a film of LaMg3(100) (Fm-3m) on Cd2GeAs4(001) (Pnma) was studied in r2SCAN+rVV10 (remark: this method failed a lab check: work of separation), where its separation work equals 1.60 J/m^2. Mo0.5W0.5Se2 on MoSe2 was studied in r2SCAN+rVV10, where its adhesion energy equals 17.3 meV/Å^2, its d_interlayer equals 3.55 Å and its interface dipole energy equals 0.00782 eV. a film of Cs(110) (Im-3m) on MoTe2(001) (P2_1/m) was studied in r2SCAN+rVV10, where its separation work equals 0.773 J/m^2, its shortest interatomic distance across the interface equals 3.60 Å and its ΔΦ (Cs relative to MoTe2) equals -2.63 eV. the NaCl(100) (Fm-3m)/BN(100) (F-43m) heterojunction was studied in r2SCAN+rVV10 with HSE06 band edges, where its Ev(NaCl) - Ev(BN) equals -2.07 eV and its Ec(NaCl) - Ec(BN) equals -1.17 eV.